Calculated properties

We ran DFT (r2SCAN) on tetragonal ordered In0.2Ga0.8Bi (I-4m2, no. 119) and found that its formation energy is 0.0 eV per atom.
When Heusler HfPd2Sn (Fm-3m, no. 225) is calculated with TPSS, the formation energy is -0.7 eV per atom.
We ran DFT (r2SCAN) on tetragonal K1 Li1 Mo1 O4 (I-4, no. 82) and found that its formation energy is -2.2 eV per atom.
We ran hybrid DFT (HSE06) on cubic zinc peroxide (remark: doubtful: it includes the strain energy of another functional's geometry) and found that its formation energy is -0.8 eV per atom. In the lab, it shows a formation enthalpy of -300 kJ/mol.
When Ta6CN5 (P-31m) is calculated with hybrid DFT (HSE06), the formation energy is -1.1 eV per atom.
When cubic Be1 Li2 Si1 (F-43m, no. 216) is calculated with DFT (r2SCAN), the formation energy is -0.2 eV per atom.
We ran r2SCAN+D3(BJ)-ATM on monoclinic Cd1 O6 Sr5 (C2/m, no. 12) and found that its formation energy is -2.7 eV per atom.
We ran hybrid DFT (HSE06) on monoclinic As1 Ga2 N1 (Cm, no. 8) and found that its formation energy is -0.3 eV per atom.
When hexagonal Al3 Cu1 In2 Y3 (P-62m, no. 189) is calculated with SCAN, the formation energy is -0.6 eV per atom.
When trigonal Nb3 S1 Se7 W1 (P3m1, no. 156) is calculated with HSE06+D3(BJ) (remark: doubtful: it includes the strain energy of another functional's geometry), the formation energy is -0.9 eV per atom.
We ran PET-MAD-S 1.6+D3(BJ) (machine-learned potential) on rhombohedral ordered MgSe0.5Te0.5 (R-3m, no. 166) and found that its formation energy is -1.2 eV per atom.
When cubic B1 Rh3 Zr1 (Pm-3m, no. 221) is calculated with MACE-MPA-0 (machine-learned potential), the formation energy is -0.8 eV per atom.